| compound | space group | case | theory | remark | result |
|---|---|---|---|---|---|
| CsKPF6 | P3m1 | - | DFT-PBEsol | doubtful | volume 18.0 Å³/atom |
| Li2ScBiTe4 | P2/m | with the lattice vectors of Li2YBiTe4 | DFT-PBEsol | - | lowest optical phonon at the zone centre (negative if imaginary) 31.21 cm⁻¹ |
| WCrB2 | Amm2 | - | TPSS | - | calculated band gap 0.00 eV |
| TaV2C | P63/mmc | - | MACE-MPA-0 (machine-learned potential) | - | volume 12.8 Å³/atom |
| Ba2CuO2F2 | I4/mmm | +3.6% [110]/[001] shear strain | DFT-PBEsol | - | density of states within about 0.2 eV of the Fermi level 0.105 states/eV per atom; energy relative to the unstrained cell 1.605 meV/atom; shear stress 0.922 GPa |
| SrMg6Y | P4/mmm | - | DFT-PBEsol | - | energy of formation -0.02 eV/atom |
| K2Tl3InBr6 | C2 | - | DFT-HSE06 | - | calculated band gap 3.26 eV |
| GeSi10C | P3m1 | - | GFN1-xTB (tight binding) | - | lowest optical phonon at the zone centre (negative if imaginary) 19.13 cm⁻¹ |
| MoRhNi | P6_3/mmc | - | DFT-PBEsol | - | transverse speed of sound in a polycrystal 2.003 km/s; elastic Debye temperature 286.9 K |
| barium metatantalate | P-31m | - | DFT-PBEsol | doubtful | mean electron mass 1.91 m_e |
| CaLa2Cu | P4/mmm | - | DFT-r2SCAN | - | resistivity times mean free path, ρλ (along c) 26.93 10⁻¹⁶ Ω m² |
| K2TiTeO6 | Fm-3m | - | mBJ | - | onset of strong absorption (10 per μm) 3.517 eV; reflectance at 589 nm 14.18 %; refractive index at 589 nm 2.208; extinction coefficient at 589 nm 0.000; refractive index at 193 nm 1.495; extinction coefficient at 193 nm 0.716 |
| Ga6N2P3As | P3m1 | - | DFT-HSE06 | - | volume 17.6 Å³/atom |
| Rb3Cr3TeS5 | Cm | - | DFT-PBEsol | doubtful | hole mass (harmonic mean over directions) 1.784 m_e |
| molybdenum dinitride | P6_3/mmc | uniaxially strained by -2.4% along [11-20] | DFT-PBEsol | - | energy relative to the unstrained cell 8.481 meV/atom; uniaxial stress, positive in tension -12.19 GPa |
| Zr3TiV2C6 | P3m1 | with the lattice vectors of Ta3TiV2C6 | DFT-HSE06 | - | density of states within about 0.4 eV of the Fermi level 0.217 states/eV per atom |
| Ti3VC3N | R3m | - | DFT-PBEsol | - | elastic constant C33 538.6 GPa; elastic constant C44 225.3 GPa; Poisson's ratio (Hill average) 0.209; longitudinal speed of sound in a polycrystal 10.29 km/s; transverse speed of sound in a polycrystal 6.240 km/s; elastic Debye temperature 971.7 K |
| MnCo2InGa2 | I4/mmm | - | DFT-PBEsol | - | bulk modulus 146 GPa |
| BaMgO2 | P3_121 | - | CAM-B3LYP | - | volume 17.0 Å³/atom |
| 1T-hafnium disulphide | - | at p = 2 GPa | DFT-PBEsol | - | calculated smallest direct gap 1.722 eV |
| CaCAs2 | R-3m | - | DFT-r2SCAN | - | mean electron mass 0.95 m_e |
| KRb2Ag3Sb2 | R-3m | - | rev-vdW-DF2 | - | hole mass (harmonic mean over directions) 0.717 m_e; energy of mixing from K3Ag3Sb2 and Rb3Ag3Sb2 in the R-3m structure 19.34 meV/atom |
| Ir2CuAl4 | R-3m | +2.25% [1-100]/[11-20] shear strain | HISS | - | calculated band gap 0.00 eV |
| Ba4Ra2As3I3 | P-1 | - | r²SCAN+SOC | doubtful: it includes the strain energy of another functional's geometry | energy of mixing from Ra2AsI and Ba2AsI in the R-3m structure 2.507 meV/atom |
| PbSWO6 | P3 | - | DFT-PBEsol | - | energy of formation -1.64 eV/atom |
| K2Ag4BiAs | Pmm2 | - | DFT-r2SCAN | - | density 5.886 g/cm³; mean distance to the nearest neighbour 2.931 Å; lattice constant a 4.813 Å; lattice constant b 7.006 Å; lattice constant c 6.638 Å; mean distance from the Ag site to its 6 nearest neighbours 2.823 Å |
| Cd4SSe3 | P-43m | - | PBEsol0 | - | calculated band gap 2.08 eV |
| Al8N5P3 | P3m1 | - | BEEF-vdW | - | volume 13.9 Å³/atom |
| MgIn2SnAs4 | I-42m | +1.5% isotropic strain within the (001) plane | DFT (LDA) | - | energy relative to the unstrained cell 2.492 meV/atom; mean in-plane stress, positive in tension 0.988 GPa |
| ZnGa2SnN4 | I-4 | - | MACE-MPA-0+D3(BJ) (machine-learned potential) | without LO-TO splitting | top optical phonon 644 cm-1 |
| Ti4Ir | I4/m | - | DFT-r2SCAN | - | volume 16.0 Å³/atom |
| TiSe2Br2 | C2/m | - | BEEF-vdW | - | calculated smallest direct gap 0.874 eV |